{"compound": "Y3AlN4", "space_group": "Pm-3m, no. 221", "method": "RPA@r²SCAN", "remark": "doubtful: the cell and its end members may not have kept one structure", "alloy formation enthalpy from the Fm-3m parent compounds YN and AlN [meV per atom]": 293.2}
{"compound": "YAlN2", "space_group": "P4/mmm, no. 123", "method": "RPA@r²SCAN", "alloy formation enthalpy from the Fm-3m parent compounds YN and AlN [meV per atom]": 485.3}